DFT results

According to r2SCANh, Te substituting for S (next to 4 Cd) in Cd4HgS2Se3 (P1) (1 in 6) has a theoretical largest energy gap near the Fermi level of 1.248 eV and a theoretical E_gap (HOMO-LUMO) of 1.248 eV.

At the PET-OMat-S (machine-learned potential) level, FeCoB2 (Amm2) shows a G_Hill of 144.3 GPa, a polycrystalline Young's modulus (Hill) of 369.5 GPa, a mixing energy relative to FeB and CoB in the Cmcm structure of 9.533 meV per atom, a Poisson's ratio (Voigt–Reuss–Hill average) of 0.280, a polycrystalline longitudinal sound velocity of 8.099 km s⁻¹ and a polycrystalline transverse sound velocity of 4.474 km s⁻¹.